Computed values

[PBE] trigonal Ag5O6Pb2 (P-31m, no. 162), -1.5% (11-20) biaxial strain: electronic DOS in a window of about ±0.4 eV centered on the Fermi energy = 0.115 states/eV per atom, E_strained − E_unstrained = 2.992 meV per atom, avg. in-plane stress (+ = tension) = -1.883 GPa